Simulation summary

compound	space group	theory	remark	result
Mg2CdZnO4	R3m, no. 160	r2SCAN-L	-	harmonic average of the effective mass of holes over crystal directions 1.207 mₑ
BaSrTe2	R3m, no. 160	LDA	-	harmonic average of the effective mass of holes over crystal directions 0.340 mₑ
GaAl2BSb4	Pm, no. 6	HSE06	-	harmonic average of the effective mass of holes over crystal directions 0.158 mₑ; ΔH_mix relative to GaAl3Sb4 (Pmm2) and GaB3Sb4 (Pmm2) 63.70 meV atom⁻¹
ZnHgS2	Pmn2_1, no. 31	HSE06	-	harmonic average of the effective mass of holes over crystal directions 0.334 mₑ; ΔH_mix relative to ZnS (P42/mnm) and HgS (P42/mnm) 30.91 meV atom⁻¹
La2GaFeO6	R-3, no. 148	PBEsol+SOC	not the ground state; doubtful: the gap is so narrow that the bands may be inverted	harmonic average of the effective mass of holes over crystal directions 1.077 mₑ
Hg3ZnS3Te	R3m	r2SCAN+rVV10	doubtful: the gap is so narrow that the bands may be inverted	harmonic average of the effective mass of holes over crystal directions 0.092 mₑ
B3N2P	Imm2, no. 44	SOGGA11	doubtful	harmonic average of the effective mass of holes over crystal directions 0.283 mₑ
LiTaPtZn	F-43m, no. 216	LDA	-	harmonic average of the effective mass of holes over crystal directions 0.297 mₑ
Ba2CrNbO6	Fm-3m, no. 225	r2SCAN	not the ground state; doubtful	harmonic average of the effective mass of holes over crystal directions 2.909 mₑ
Zn5S4Te	I-4, no. 82	PBEsol	-	harmonic average of the effective mass of holes over crystal directions 0.347 mₑ; isotropic shear modulus μ (Hill approximation) 32.03 GPa; Young's modulus (Voigt–Reuss–Hill average) 83.58 GPa; single-crystal elastic constant C11 106.8 GPa; single-crystal elastic constant C12 49.15 GPa
LaAgZnSb2	P3m1, no. 156	r2SCAN	doubtful: the gap is so narrow that the bands may be inverted	harmonic average of the effective mass of holes over crystal directions 0.151 mₑ
CaN2Cl2	C2/m, no. 12	vdW-DF3-opt2	doubtful	harmonic average of the effective mass of holes over crystal directions 4.159 mₑ
Rb5AgSOTe	P4mm, no. 99	r2SCAN+D3(BJ)-ATM	doubtful	harmonic average of the effective mass of holes over crystal directions 2.796 mₑ
CuAgZnSiTe4	I-4	r2SCAN+D4+SOC	doubtful: the gap is so narrow that the bands may be inverted	harmonic average of the effective mass of holes over crystal directions 0.120 mₑ
VSn2I6	C2/m, no. 12	r2SCAN+rVV10	-	harmonic average of the effective mass of holes over crystal directions 0.868 mₑ; largest atomic spin magnetic moment 2.798 μ_B
KSnAs	P3m1	PBEsol	-	harmonic average of the effective mass of holes over crystal directions 0.335 mₑ; isotropic shear modulus μ (Hill approximation) 15.27 GPa; Young's modulus (Voigt–Reuss–Hill average) 38.57 GPa; single-crystal elastic constant C11 60.28 GPa; single-crystal elastic constant C12 16.58 GPa